First-principles data

Cd(HSO₄)₂ (P2₁/c) | HSE06 | calculated band gap 6.47 eV
Hf₂CoRh (P4/mmm) | r2SCAN | calculated band gap 0.00 eV
SrCu₂GaS₄ (I-42m) | r2SCAN | calculated band gap 0.00 eV
Cs₃Bi₂NpS₆ (C2/m) | HSE06 | calculated band gap 2.02 eV
CuHP₂O₆ (C2/c) | HSE06 | calculated band gap 3.81 eV
RbLiSeO4 (P63) | HSE06 | calculated band gap 6.12 eV
NaAuBr₄·2H₂O (Pnma) | HSE06 | calculated band gap 1.90 eV
AcMg2TaN4 (Pmn21) | HSE06 | calculated band gap 2.96 eV
Na3MnSc2Se6 (C2/m) | HSE06 | calculated band gap 0.15 eV
RhSnIrO₆ (P4₂nm) | HSE06 | calculated band gap 0.77 eV
Ba2MgAl2Sb4 (C2/m) | HSE06 | calculated band gap 0.26 eV
LaRh₂In (P4/mmm) | r2SCAN | calculated band gap 0.00 eV
La₂N (P-3m1) | HSE06 | calculated band gap 0.00 eV
NaCa₂PuF₈ (I4/mmm) | r2SCAN | calculated band gap 0.97 eV
Fr5CuO2Te (P4/mmm) | r2SCAN+rVV10 | calculated band gap 0.40 eV
La(SO₄)(OH) (P2₁/c) | HSE06 | calculated band gap 7.26 eV; vs expt.: optical gap 5.18 eV (powder, direct-gap extrapolation, UV-vis absorption)
NaTl₂PuI₆ (R3) | HSE06 | calculated band gap 2.74 eV
SrCaMnWO₆ (F-43m) | HSE06 | calculated band gap 2.58 eV
AgAu₅Ga₂ (Immm) | r2SCAN | calculated band gap 0.00 eV
AuZrF₆ (P-1) | HSE06 | calculated band gap 3.20 eV
K2YGaBr6 (R3) | HSE06 | calculated band gap 4.06 eV
Cs₂KTl₃Br₆ (C2/m) | r2SCAN+rVV10 | calculated band gap 3.61 eV
Rb₄OBr₂ (I4/mmm) | GW (G0W0@r2SCAN) | calculated band gap 2.56 eV
C₉H₁₄N₂O₂ (P2₁) | HSE06 | calculated band gap 5.94 eV